Formula, Symmetry, Case, Theory, Remark, Result
2H-MoSSe, "P63mc, #186", "two-dimensional structure, number of layers: 1", r2SCAN+D3(BJ), doubtful, hole effective mass (harmonic mean over directions) 3.878 m_0
ordered Zn2Si0.5Ge0.5O4, "I-4, #82", -, DFT (LDA), doubtful, hole effective mass (harmonic mean over directions) 2.928 m_0
BaMgLaBiO5, "Imm2, #44", -, TPSS, doubtful, hole effective mass (harmonic mean over directions) 1.677 m_0
AgInSeSO8, "Cm, #8", -, GAM, doubtful, hole effective mass (harmonic mean over directions) 4.158 m_0
YScTaNbO8, "P2, #3", -, DFT-PBEsol, -, hole effective mass (harmonic mean over directions) 1.925 m_0; YScTa2O8–YScNb2O8 mixing energy (P2 endmembers as reference) -0.408 meV/atom
CsCdTlCl6, "P312, #149", -, HISS, doubtful, hole effective mass (harmonic mean over directions) 3.704 m_0
BeTlSbCl6, "P3, #143", -, DFT-r2SCAN, -, hole effective mass (harmonic mean over directions) 6.291 m_0
Ag3AsS4 (silver tetrathioarsenate), "Pmn21, #31", -, DFT-r2SCAN, -, hole effective mass (harmonic mean over directions) 0.631 m_0; median of the optical transition energies 4.630 eV
SrCaBi2O6, R3, -, PBEsol+D3, -, hole effective mass (harmonic mean over directions) 1.389 m_0; polycrystalline shear modulus in the Voigt-Reuss-Hill approximation 46.32 GPa; modulus of elasticity (Hill average) 121.0 GPa; maximum phonon frequency at Γ (simulation cell) 512.0 cm⁻¹; Poisson's ratio from the Hill-averaged bulk and shear moduli 0.306; longitudinal wave speed c_L in a polycrystal 4.926 km s⁻¹
Hf3TiS4Se4, Pm, "sheet, 1 layer", rVV10, -, hole effective mass (harmonic mean over directions) 0.192 m_0
Al6P5Sb, "C2, #5", -, DFT-PBEsol, doubtful, hole effective mass (harmonic mean over directions) 0.318 m_0
HfSeH2, "R-3m, #166", "two-dimensional structure, 2L", rev-vdW-DF2, -, hole effective mass (harmonic mean over directions) 0.418 m_0